r2SCAN on HSE06 geometries predicts that a Mg–B defect pair (MgC–BC) in diamond (C) (charge 0, spin 1/2, about Cs symmetry, nucleus: C with 4 C at 1.53 to 1.55 Å, 2.33 Å from the atom with the most spin) has an atomic spin population (Voronoi partitioning) of 0.037 electrons.
HSE06 predicts that Tc on Zn's site in wurtzite ZnO (charge +3, spin 1, about C3v symmetry, nucleus: Tc with 5 O at 1.83 to 2.11 Å, part of the defect and with the most spin) has an atomic spin population (Voronoi partitioning) of 1.533 electrons, a l = 0 projected spin population in the atom's PAW sphere of 0.007 electrons, a d-orbital spin population in the atom's PAW sphere of 1.478 electrons and a f-electron spin density integrated over the atomic PAW sphere of 0.001 electrons.
PBEsol on HSE06 geometries predicts that Zr on Y's site next to a vacancy of Y in cubic Y2O3 in Ia-3 (charge -1, spin 1/2, on the Y site with 6 O at a mean 2.28 Å and the Y site with 6 O at a mean 2.28 Å, about C1 symmetry, nucleus: Y with 6 O at 2.11 to 2.40 Å, 2.4 Å from the atom with the most spin) (remark: this charge is never the stable one) has an atomic spin population (Voronoi partitioning) of -0.006 electrons.
r2SCAN on HSE06 geometries gives Cd on the Sn site (CdSn) in rutile SnO₂ (charge -1, spin 1/2, about C2h symmetry, nucleus: Sn with 6 O at 1.98 to 2.08 Å, 3.89 Å from the atom with the most spin, mean of 2 alike) an atomic spin population (Voronoi partitioning) of 0.000 electrons.
PBEsol on HSE06 geometries gives Sn on Hf's site next to Ta on Hf's site in monoclinic HfO2 in P21/c (charge 0, spin 1/2, about C1 symmetry, nucleus: Sn with 7 O at 2.05 to 2.44 Å, part of the defect and with the most spin) (remark: this charge is never the stable one) an atomic spin population (Voronoi partitioning) of 0.320 electrons.
r2SCAN on HSE06 geometries predicts that Fe on the Si site (FeSi) in zinc-blende Si₀.₅Ge₀.₅ in F4̄3m (an ordered alloy, charge -2, spin 2, about Td symmetry, nucleus: Si with 4 Ge at 2.39 to 2.41 Å, 7.87 Å from the atom with the most spin, mean of 12 alike) has an atomic spin population (Voronoi partitioning) of 0.002 electrons.
HSE06 predicts that a Hf–F defect pair (HfZr–FO) in monoclinic ZrO₂ in P2₁/c (charge 0, spin 1/2, on the O site with 3 Zr at a mean 2.09 Å, about C1 symmetry, nucleus: F with 1 Hf at 2.12 Å and 2 Zr at 2.23 to 2.29 Å, part of the defect, 2.23 Å from the atom with the most spin) has an atomic spin population (Voronoi partitioning) of 0.046 electrons and an integrated p spin density inside the atomic PAW sphere of 0.007 electrons.
r2SCAN on HSE06 geometries gives a F–F defect pair (FO–FO) in rutile (TiO₂) (charge 0, spin 1, about C2 symmetry, nucleus: Ti with 6 O at 1.87 to 2.03 Å, 2.87 Å from the atom with the most spin, mean of 2 alike) an atomic spin population (Voronoi partitioning) of 0.108 electrons.
DD-PBE0 on HSE06 geometries predicts that Ta on the Al site (TaAl) in α-Al₂O₃ (charge 0, spin 1, about C3 symmetry, nucleus: Al with 6 O at 1.84 to 1.98 Å, 3.57 Å from the atom with the most spin, mean of 3 alike) has an atomic spin population (Voronoi partitioning) of 0.004 electrons.
PBEsol on HSE06 geometries gives a vacancy–Si defect pair (VHf–SiHf) in zircon-type HfSiO₄ (charge 0, spin 1, about C1 symmetry, nucleus: Si with 4 O at 1.60 to 1.70 Å, 4.42 Å from the atom with the most spin) an atomic spin population (Voronoi partitioning) of -0.006 electrons.
DD-PBE0 on HSE06 geometries gives a Zr–Y defect pair (ZrLa–YLa) in hexagonal La₂O₃ (charge 0, spin 1/2, about Cs symmetry, nucleus: La with 7 O at 2.38 to 2.68 Å, 4.0 Å from the atom with the most spin, mean of 2 alike) (remark: this charge is never the stable one) an atomic spin population (Voronoi partitioning) of 0.005 electrons.
DD-PBE0 on HSE06 geometries gives Ca on the Al site (CaAl) in 2H-AlN (charge +1, spin 1, about Cs symmetry, nucleus: Ca with 5 N at 2.16 to 2.85 Å, part of the defect, 2.23 Å from the atom with the most spin) an atomic spin population (Voronoi partitioning) of 0.099 electrons.
HSE06 predicts that Hg on the Si site (HgSi) in beta-Si₃N₄ (charge 0, spin 1, about Cs symmetry, nucleus: Si with 4 N at 1.71 to 1.74 Å, 4.19 Å from the atom with the most spin, mean of 2 alike) has an atomic spin population (Voronoi partitioning) of -0.001 electrons, a l = 0 projected spin population in the atom's PAW sphere of -0.003 electrons, an integrated p spin density inside the atomic PAW sphere of -0.006 electrons and a d-orbital spin population in the atom's PAW sphere of 0.005 electrons.
DD-PBE0 on HSE06 geometries gives a S–Pt defect pair (SSi–PtSi) in Si-I (charge +1, spin 1/2, about C1 symmetry, nucleus: Si with 4 Si at 2.35 to 2.36 Å, 5.94 Å from the atom with the most spin) an atomic spin population (Voronoi partitioning) of 0.033 electrons.
r2SCAN on HSE06 geometries predicts that Li on the Ga site (LiGa) in β-Ga₂O₃ (charge +1, spin 3/2, on the Ga site with 4 O at a mean 1.84 Å, about Cs symmetry, nucleus: Ga with 4 O at 1.82 to 1.89 Å, 3.54 Å from the atom with the most spin, mean of 2 alike) (remark: the ground state is unsure) has an atomic spin population (Voronoi partitioning) of -0.007 electrons.
DD-PBE0 on HSE06 geometries predicts that C on O's site next to W on Hf's site in HfZrO4 in Pc (polar orthorhombic phase, Hf and Zr in alternate (001) planes, charge -1, spin 1/2, on the O site with 1 Hf and 2 Zr at a mean 2.11 Å, about C1 symmetry, nucleus: Zr with 7 O at 2.04 to 2.24 Å, 3.41 Å from the atom with the most spin) has an atomic spin population (Voronoi partitioning) of 0.006 electrons.
HSE06 gives B on Si's site next to a vacancy of Si in 3C-SiC in F-43m (3C polytype, charge -1, spin 1, about Cs symmetry, nucleus: B with 4 C at 1.66 to 1.79 Å, part of the defect, 4.96 Å from the atom with the most spin) (remark: the ground state is unsure; may be spin-contaminated) an atomic spin population (Voronoi partitioning) of 0.006 electrons, a l = 0 projected spin population in the atom's PAW sphere of 0.003 electrons and an integrated p spin density inside the atomic PAW sphere of 0.011 electrons.
DD-PBE0 on HSE06 geometries gives a P–P defect pair (PIn–PIn) in ZB InP (charge +1, spin 1/2, about C1 symmetry, nucleus: In with 4 P at 2.54 to 2.59 Å, 6.42 Å from the atom with the most spin) (remark: this charge is never the stable one) an atomic spin population (Voronoi partitioning) of 0.024 electrons.
r2SCAN on HSE06 geometries gives a Cd–Cd defect pair (CdGa–CdGa) in wurtzite GaN in P6₃mc (charge -1, spin 1/2, about Cs symmetry, nucleus: N with 3 Ga at 1.90 to 1.92 Å and 1 Cd at 2.17 Å, 3.32 Å from the atom with the most spin) an atomic spin population (Voronoi partitioning) of 0.118 electrons.
r2SCAN on HSE06 geometries gives a Cu–Zr defect pair (Cuᵢ–Zr_Si) in quartz (SiO₂) in P3₂21 (charge +2, spin 1/2, about C1 symmetry, nucleus: Cu with 4 O at 1.88 to 2.28 Å, part of the defect and with the most spin) an atomic spin population (Voronoi partitioning) of 0.694 electrons.
DD-PBE0 on HSE06 geometries gives N on P's site next to O on P's site in zinc-blende GaP in F-43m (charge 0, spin 1/2, about Cs symmetry, nucleus: Ga with 1 N at 2.02 Å and 3 P at 2.38 to 2.40 Å, 3.35 Å from the atom with the most spin) an atomic spin population (Voronoi partitioning) of 0.017 electrons.